{"formula": "production of SiH3⁻ plus Bi(SiH3)2 by dissociative attachment of a free electron to vapor-phase Bi(SiH3)3", "xc": "r²SCAN-D4//ωB97X-D3(BJ)", "remark": "not checked against measurements", "thermochemical threshold energy at 0 K [eV]": 0.85}
{"formula": "free pair of neutral helium and barium atoms", "case": "lowest electronic state found, head-on collision, by centre-of-mass energy", "xc": "scalar-relativistic MP2", "remark": "not checked against measurements", "distance of closest approach (at 1 eV) [Å]": 2.105, "distance of closest approach (at 3 eV) [Å]": 1.733, "distance of closest approach (at 10 eV) [Å]": 1.363, "distance of closest approach (at 30 eV) [Å]": 1.026, "distance of closest approach (at 100 eV) [Å]": 0.720, "distance of closest approach (at 300 eV) [Å]": 0.489}
{"formula": "non-crystalline HfO2", "case": "one Ar atom, at one cell's lowest site, centred 2.34 Å from the nearest atom of the undisturbed glass, closest contact Ar to O 2.57 Å, at rest", "xc": "r²SCAN+rVV10", "remark": "a learned potential made the glass; bonds of the glass change", "harmonic wavenumber of the guest with the glass held still (highest mode) [cm-1]": 250, "harmonic wavenumber of the guest with the glass held still (2nd highest mode) [cm-1]": 220, "harmonic wavenumber of the guest with the glass held still (3rd highest mode) [cm-1]": 140}
{"formula": "alpha-aluminum(III) oxide", "case": "O-site vacancy (V_O), charge -1, spin 1/2, about C1 symmetry, nucleus: O with 4 Al at 1.82 to 1.97 Å, 1.89 Å from the atom with the most spin", "xc": "DD-PBE0 on HSE06 geometries", "remark": "this charge is never the stable one", "isotropic ¹⁷O hyperfine coupling a [MHz]": -57.8, "axial ¹⁷O hyperfine coupling b (A∥ = a + 2b) [MHz]": -5.19, "quadrupole coupling eQVzz/h of ¹⁷O [MHz]": 2.36, "net spin on the atom (in its Voronoi cell) [electrons]": 0.044}
{"formula": "a-InGaZnO4 with OH coverage of 6.9 nm⁻²", "case": "surface Ga atom (bonded to 4 O; 2.1 Å below the adsorbate-free surface's top heavy atom) beside reacted GaMe3 (split into C2H6Ga (on O) and CH3 (on Ga)), coverage 0.86 per nm²", "xc": "PBEsol ΔSCF on r²SCAN+rVV10 geometries", "remark": "its lab check passed, but had no case like this; one small patch, and a learned potential made the glass; the surface is metastable, as it has a lower form; other products may be lower", "core-level Ga 2p3/2 binding-energy shift (relative to the substrate's own line) [eV]": 0.62}
{"formula": "γ-indium(II) selenide", "case": "H interstitial defect (H_i)", "xc": "r²SCAN+rVV10", "Bader charge of the H atom (defect charge +1) [e]": -0.43, "Bader charge of the H atom (defect charge -1) [e]": -0.55}
{"formula": "4H-SiC", "sg": "P63mc", "case": "interstitial Fe, net spin 2 μB at charge 0 and 1 μB at charge -1", "xc": "HISS + one-dimensional multiphonon theory with HSE06 coupling", "remark": "from an extrapolated curve; such values missed their lab check badly, and real capture can be far faster", "direct multiphonon capture cross-section at 300 K (electron capture at charge 0) [cm²]": 8e-15}
{"formula": "amorphous In-Ga-O with In:Ga = 3:1", "case": "Ga atom (with a share of the trapped electrons; neighbours O at 1.83, 1.88 and 2.03 Å; nearest metal In at 2.70 Å; 2.69 Å from the defect) at an O vacancy holding one H (charge -1; as H on metal; the missing O was bonded to 1 In and 2 Ga; nearest metals Ga at 1.8 Å, In at 2.0 Å, Ga at 2.7 Å, Ga at 3.0 Å and Ga at 3.5 Å)", "xc": "DFT-r2SCAN", "remark": "such values missed their lab check; a learned potential made the glass; it may ionize in a larger cell; metals trap two of the electrons, and in HSE06 such forms are almost never as stable as charge +1", "quadrupole coupling C_Q of ⁷¹Ga [MHz]": 22.2, "field-gradient asymmetry η": 0.47}
{"formula": "α-cristobalite SiO2(101) with 4.9 single silanols per nm²", "case": "band of the Si-I stretch of I bonded to Si (mixed with the skeletal bend at SiH2 bonded to I and O; one mode per cell) at the reacting site before the step O-SiH2I* + H2O → O-SiH2(OH)* + HI (earlier: SiH2I2 binds at O-H and loses I as HI), 1.6 nm² cell", "xc": "DFT-PBEsol", "mean length of the stretching bonds [Å]": 2.470}
{"formula": "gaseous Mo(CO)4(CNMe)", "case": "name: tetracarbonyl(methyl isocyanide)molybdenum", "xc": "ωB97X-D3(BJ)", "shortest Mo-C distance (center to ligand) [Å]": 1.928, "longest Mo-C distance (center to ligand) [Å]": 2.136, "smallest C-Mo-C angle [degrees]": 88, "largest C-Mo-C angle [degrees]": 179}
{"formula": "short-circuited Pt(111)/wurtzite Al0.67Sc0.33N(0001)/Pt(111) capacitor", "case": "8 cation planes thick, ordered alloy with zigzag chains of the rarer cation, fcc Pt strained to fit the film, abrupt single-domain model, with 1/3 N removed for each outermost cation at its top interface, polarized away from the top interface", "xc": "r²SCAN+rVV10", "remark": "not checked against measurements", "shift of the top interface's electron barrier from the stoichiometric interface's [eV]": -0.24}
{"formula": "gas-phase dissociative ionization e⁻ + TiCpBr3 → TiBr3 + Cp⁺ + 2 e⁻", "xc": "ωB97M-V//ωB97X-D3(BJ)", "remark": "not checked against measurements", "thermochemical threshold energy at 0 K [eV]": 11.31}
{"formula": "N2H4 adsorbed on Ir(111)-(2×2)-O with 0.25 ML O in fcc hollows", "case": "coverage 0.98 per nm², intact", "xc": "r²SCAN+rVV10", "net Bader charge on the adsorbate [e]": 0.31, "work function change on adsorption [eV]": -0.62}
{"formula": "NiSi2", "sg": "Fm-3m", "case": "free-standing 0.72 nm thick (100) film, 5 atomic layers, both faces Si-terminated", "xc": "DFT-r2SCAN", "remark": "this method missed its lab check on elements' work functions", "work function [eV]": 5.02}
{"formula": "a-SiO2 between two Ru(0001) contacts (1.1 extra O/nm²)", "case": "Si atom (bonded to 4 O at 1.60 to 1.63 Å; 5.5 Å into the amorphous SiO2 from the electrode's outer plane) in a stack", "xc": "LAK ΔSCF on r²SCAN geometries", "remark": "atoms' shifts narrowly missed their lab check; one small model of the interface; the shift's zero is unsure by a few tenths of an eV; the frozen core made Si's shifts 12% too large in test molecules", "core-level Si 2p binding-energy shift (relative to the mean line 3 to 5.5 Å from the metal in the amorphous SiO2) [eV]": -0.16}
{"formula": "TiO2 (anatase, (101) surface, no adsorbates)", "case": "ordered monolayer of the thiol C11H24OS (R-SH → RS* + H*, R = 11-hydroxyundecyl, H* on a surface anion), 5.17 molecules per nm², 2 per cell", "xc": "rev-vdW-DF2", "remark": "protons moved, so the layer isn't quite the equation's product", "number of gauche bonds in the tails [per cell]": 0, "mean number of bonds to the surface [per molecule]": 1, "mean bond length from the molecule's S to the surface's Ti [Å]": 2.60}
{"formula": "a single Sn adatom on bare θ-TaN(0001), ending in Ta", "xc": "transition-state theory on RPBE with rev-vdW-DF2's prefactor", "remark": "the same calculation in r2SCAN+rVV10 missed its lab check on barriers", "rate per path of hopping in the easiest direction (25 °C) [s⁻¹]": 4.5e+09, "rate per path of hopping in the easiest direction (100 °C) [s⁻¹]": 1.5e+10, "rate per path of hopping in the easiest direction (250 °C) [s⁻¹]": 5.9e+10}
{"formula": "SiCl4 adsorbed at the bare (110) facet of InAs", "case": "coverage 0.64 per nm², intact", "xc": "HSE06-D3//r²SCAN+rVV10", "remark": "the same calculation in r2SCAN+rVV10 missed its lab check; at best metastable, as a reacted form is lower in r2SCAN+rVV10", "adsorption energy (negative if bound) [eV]": -0.69}
{"formula": "Mo-terminated A15 Mo3Al(001) / 8.2 Cl atoms per nm² / AlMo2-terminated A15 Mo3Al(001) junction", "case": "listed from the bottom up, close-packed rows parallel", "xc": "DFT-PBEsol", "remark": "the same calculation in r2SCAN missed its lab check; an idealized interface; a lower structure may exist", "work of separation (at the weakest cut) [J/m²]": 1.87}
{"formula": "Si(111) with one H bonded to every outermost Si atom", "case": "etch step F2(g) → F (on a further H) + F (on a further Si), with the surface's Si-H parted, which frees HF (the first reaction of F2 near the Si-Si back bond of (*Si)3SiF), 1.15 nm² cell", "xc": "ωB97M-V//r²SCAN+rVV10", "remark": "not checked against measurements", "reaction energy (from the separated reactants to the product) [eV]": -6.81}
{"formula": "Sb-doped Si3Ge (P-4m2, 3.12% of Ge sites substituted, 3.8×10²⁰ cm⁻³)", "case": "ordered alloy, periodic array of neutral dopants, at the undoped r2SCAN lattice, no spin-orbit coupling", "xc": "DFT-r2SCAN", "remark": "not checked against measurements; the sampled k-points may miss some valleys", "Fermi level above the conduction band edge [eV]": 0.307}
{"formula": "gas-phase dissociation InH(NMe2)2⁻ → In(NMe2)2⁻ + H", "xc": "ωB97M-V//ωB97X-D3(BJ)", "remark": "not checked against measurements", "dissociation energy at 0 K [eV]": 1.54}
{"formula": "HfCp2Cl2 adsorbed on Si0.5Ge0.5(100)-(2×1), with one H on each dimer atom", "case": "coverage 0.82 per nm², intact", "xc": "ωB97M-V//r²SCAN+rVV10", "remark": "not checked against measurements; one random arrangement of the alloy", "adsorption energy (negative if bound) [eV]": -0.77}
{"formula": "silicon monovacancy on the mixed silicon–tantalum termination of CuAl2-type Ta2Si(110)", "case": "ideal cut, lowest-energy termination", "xc": "RPBE", "remark": "the same calculation in r2SCAN missed its lab check on pure metals' adatoms; its lowest form is Ta vacancy plus Ta on Si's site; this ideal face wouldn't be stable in equilibrium", "migration barrier (along [001]) [eV]": 0.78, "activation energy of diffusion, formation plus migration (along [001], stoichiometric crystal at 300 °C) [eV]": 2.11, "migration barrier counted from the lowest metastable state on its path (along [001]) [eV]": 0.67, "migration barrier (across [001]) [eV]": 1.87, "activation energy of diffusion, formation plus migration (across [001], stoichiometric crystal at 300 °C) [eV]": 3.20, "migration barrier counted from the lowest metastable state on its path (across [001]) [eV]": 1.76}
{"formula": "InGaZnO4:Al (R3m, 11.1% substitution on the Zn site, [Al] = 1.4×10²¹ cm⁻³)", "case": "crystal with Ga and Zn in separate layers, periodic array of neutral dopants, at the undoped r2SCAN lattice, no spin-orbit coupling", "xc": "HSE06 on r²SCAN geometries", "remark": "not checked against measurements", "Fermi level above the conduction band edge [eV]": 1.362}
{"formula": "gaseous RuCp(SiH3)(CO)", "case": "name: carbonyl(cyclopentadienyl)(silyl)ruthenium", "xc": "binary-encounter-Bethe (BEB) theory on Hartree-Fock orbitals with an ωB97M-V threshold", "remark": "not checked against measurements; Hartree-Fock's electronic state may differ from DFT's", "electron-impact ionization rate coefficient (Maxwellian electrons, kT = 2 eV) [m³/s]": 9.1e-16, "electron-impact ionization rate coefficient (Maxwellian electrons, kT = 3 eV) [m³/s]": 5.9e-15, "electron-impact ionization rate coefficient (Maxwellian electrons, kT = 5 eV) [m³/s]": 3.3e-14, "electron-impact ionization rate coefficient (Maxwellian electrons, kT = 10 eV) [m³/s]": 1.6e-13}
{"formula": "Sb in place of one Ti atom 4.0 Å below the Al-terminated Al3Ti(110) surface", "case": "Sb relaxes off the site", "xc": "rev-vdW-DF2", "height of Sb above the clean surface's top atoms [Å]": -2.86, "displacement of Sb from the lattice site [Å]": 1.16, "distance from Sb to the nearest Al [Å]": 2.78, "distance from Sb to the nearest Ti [Å]": 3.11, "Bader charge of Sb [e]": -1.32, "largest displacement of a host atom [Å]": 1.02}
{"formula": "TiN", "sg": "Fm-3m", "case": "(100) surface, unreconstructed", "xc": "DFT-PBEsol", "remark": "not checked against measurements", "surface energy [J/m²]": 1.5}
{"formula": "vacuum-separated ZrO2 (111) slab containing 5 cation planes and constructed from the non-centrosymmetric orthorhombic structure (space group Pca2_1)", "case": "polar axis c, with 1 NH3 taken up on each face per 46 Å² cell", "xc": "LDA on r²SCAN+rVV10 geometries", "remark": "not checked against measurements", "energy of the crystal that it was cut from relative to the bulk monoclinic (P21/c) phase [meV per cation]": 40.1}
{"formula": "the aqueous cleavage of the Si-O bond of Si(CH3)2F-OSiH3 (a cluster model of a low-k organosilicate) by HF", "case": "3 further explicit waters, etchant at 1 mol/L, associative path", "xc": "PBE0-D3(BJ)/SMD//B3LYP-D4", "remark": "this method missed its lab check", "Gibbs energy barrier at 25 °C (largest rise from the reactants or any minimum reached first) [kJ/mol]": 71.6, "log10 of the Eyring rate per bond in s⁻¹ (25 °C, 1 mol/L of etchant)": 0.3}
{"formula": "clean W(110)", "case": "surface W atom (bonded to H and 10 W, and to Si of the adsorbate; level with the adsorbate-free surface's top heavy atom; one of 2 alike) beside reacted SiH3(NiPr2) (split into C6H16NSi (on W) and H (on W)), coverage 0.88 per nm²", "xc": "r²SCAN on r²SCAN+rVV10 geometries", "remark": "other products may be lower", "Bader charge of W (ground state) [e]": 0.14, "Bader charge of W (with the core hole, counting its charge) [e]": -0.50}
{"formula": "2H-molybdenum(IV) telluride", "sg": "P6_3/mmc, hexagonal", "case": "Mo-site Ru (Ru_Mo)", "xc": "G0W0 from r²SCAN + r²SCAN+rVV10 relaxation energies", "remark": "less sure for a partly filled d or f shell; a charge may not be stable; not converged with the cell's size; not checked against measurements", "transition level above valence band (+2/+1) [eV]": 0.11}